Computed values

Calculations on orthorhombic Pb$_{4}$S$_{2}$SeTe in Cmmm (ε_[010] = -1%, uniaxial) with PBEsol yield a strain energy of 1.283 meV/atom and an axial stress under uniaxial loading (tensile positive) of -1.440 GPa.

Calculations on MgGeN2 in R3m (+2% biaxial strain in the (0001) plane, other dimensions held) with PBE yield a strain energy of 9.417 meV/atom and an average in-plane stress (σ$_{xx}$ + σ$_{yy}$)/2 (tensile > 0) of 5.898 GPa.

Calculations on RbCl in Pm-3m (+2.4% biaxial strain in the (110) plane, other dimensions held) with MACE-MPA-0 (machine-learned potential) yield a strain energy of 3.726 meV/atom and an average in-plane stress (σ$_{xx}$ + σ$_{yy}$)/2 (tensile > 0) of 0.751 GPa.

Calculations on monoclinic ordered Ge$_{0.9375}$Si$_{0.0625}$ in Pm (ε_[010] = -3%, uniaxial) with Tersoff (force field) yield a strain energy of 9.000 meV/atom and an axial stress under uniaxial loading (tensile positive) of -4.236 GPa.

With LDA, we obtain for an isolated sheet of ordered W$_{0.5}$Mo$_{0.5}$Te$_{2}$ (ε$_{biax}$ = +1.6% in plane) a strain energy of 6.284 meV/atom and an avg. in-plane σ$_{2D}$ (tension > 0) of 1.752 N/m.

With r2SCAN+SOC, we obtain for an isolated sheet of ordered InTe$_{0.5}$Se$_{0.5}$ (ε$_{biax}$ = +1.5% in plane) a strain energy of 3.373 meV/atom and an avg. in-plane σ$_{2D}$ (tension > 0) of 0.918 N/m.

With r2SCAN+D4, we obtain for trigonal Te (shear strain of +4.5% between the [1$\bar{1}$00] and [0001] directions) a strain energy of 7.254 meV/atom and a shear stress component of 1.543 GPa.

Calculations on cubic Rb$_{3}$Bi (ε_[111] = +0.75%, uniaxial) with PBE yield a strain energy of 0.165 meV/atom and an axial stress under uniaxial loading (tensile positive) of 0.148 GPa.

Calculations on cubic ordered AlAs$_{0.25}$P$_{0.75}$ in P$\bar{4}$3m (+1.5% biaxial strain in (111), no Poisson relaxation) with GFN1-xTB (tight binding) yield a strain energy of 4.822 meV/atom and an average in-plane stress (σ$_{xx}$ + σ$_{yy}$)/2 (tensile > 0) of 2.261 GPa.

With GFN1-xTB (tight binding), we obtain for cubic TiO$_{2}$ in Fd$\bar{3}$m (uniaxially strained by -2.4% along [001], zero transverse strain) a strain energy of 3.223 meV/atom and an axial stress under uniaxial loading (tensile positive) of -2.054 GPa.

Calculations on orthorhombic GeSiCSn in Pmn2$_{1}$ (ε_[001] = +1%, uniaxial) with MACE-MPA-0 (machine-learned potential) yield a strain energy of 0.395 meV/atom and an axial stress under uniaxial loading (tensile positive) of 0.686 GPa.

With PET-OMat-S+D3(BJ) (machine-learned potential), we obtain for trigonal ordered Mg$_{0.5}$Zn$_{0.5}$O in P3m1 (biaxially strained by +1.5% in the (0001) plane) a strain energy of 2.885 meV/atom and an average in-plane stress (σ$_{xx}$ + σ$_{yy}$)/2 (tensile > 0) of 2.518 GPa.

Calculations on orthorhombic Co$_{2}$Ni$_{3}$Si$_{10}$ in Immm (shear strain of +2.25% between the [100] and [001] directions) with SevenNet-l3i5 (machine-learned potential) yield a strain energy of 0.395 meV/atom and a shear stress component of 0.433 GPa.

With PBE+D3(BJ), we obtain for TiPtSe2Te2 in P3m1 (+1.5% biaxial strain in the (0001) plane, other dimensions held) a strain energy of 4.882 meV/atom and an average in-plane stress (σ$_{xx}$ + σ$_{yy}$)/2 (tensile > 0) of 2.234 GPa.

Calculations on monoclinic LiCuAg$_{6}$O$_{4}$ in C2 (biaxially strained by +2% in the (010) plane) with MACE-MPA-0+D3(BJ) (machine-learned potential) yield a strain energy of 3.180 meV/atom and an average in-plane stress (σ$_{xx}$ + σ$_{yy}$)/2 (tensile > 0) of 1.796 GPa.

With PET-OMat-S (machine-learned potential), we obtain for an isolated sheet of Hf$_{3}$ZrSe$_{7}$Te (ε$_{biax}$ = +1.2% in plane) a strain energy of 2.735 meV/atom and an avg. in-plane σ$_{2D}$ (tension > 0) of 0.851 N/m.

With PBE+D3(BJ), we obtain for hexagonal La$_{2}$O$_{3}$ (ε_[0001] = -1%, uniaxial) a strain energy of 0.452 meV/atom and an axial stress under uniaxial loading (tensile positive) of -0.893 GPa.

With LDA, we obtain for TlSe-type TlInS$_{2}$ (shear strain of +4.5% between the [001] and [100] directions) a strain energy of 1.983 meV/atom and a shear stress component of 0.588 GPa.

With MACE-MPA-0 (machine-learned potential), we obtain for trigonal Sr$_{3}$HfTi$_{2}$O$_{9}$ in P$\bar{3}$m1 (+3% biaxial strain in (0001), no Poisson relaxation) a strain energy of 27.20 meV/atom and an average in-plane stress (σ$_{xx}$ + σ$_{yy}$)/2 (tensile > 0) of 10.57 GPa.

Calculations on monoclinic In$_{3}$Se$_{2}$S in Cm (biaxially strained by -1.5% in the (001) plane) with SevenNet-0+D3(BJ) (machine-learned potential) yield a strain energy of 3.858 meV/atom and an average in-plane stress (σ$_{xx}$ + σ$_{yy}$)/2 (tensile > 0) of -1.497 GPa.

Calculations on orthorhombic W$_{2}$MoO$_{9}$ in Cmmm (shear strain of +2.25% between the [100] and [010] directions) with PBE yield a strain energy of 5.883 meV/atom and a shear stress component of 5.977 GPa.

With PET-MAD-S 1.6 (machine-learned potential), we obtain for orthorhombic Ta$_{5}$NbC$_{6}$ in Pmmm (biaxially strained by -1.5% in the (001) plane) a strain energy of 7.347 meV/atom and an average in-plane stress (σ$_{xx}$ + σ$_{yy}$)/2 (tensile > 0) of -7.288 GPa.

Calculations on orthorhombic Nb$_{2}$WVO$_{8}$ in Cmm2 (biaxially strained by -1.5% in the (001) plane) with SevenNet-l3i5 (machine-learned potential) yield a strain energy of 4.545 meV/atom and an average in-plane stress (σ$_{xx}$ + σ$_{yy}$)/2 (tensile > 0) of -4.007 GPa.

Calculations on tetragonal In$_{5}$GaBi$_{6}$ in P$\bar{4}$m2 (+1.5% biaxial strain in (100), no Poisson relaxation) with PET-OMAD-S (machine-learned potential) yield a strain energy of 3.388 meV/atom and an average in-plane stress (σ$_{xx}$ + σ$_{yy}$)/2 (tensile > 0) of 1.201 GPa.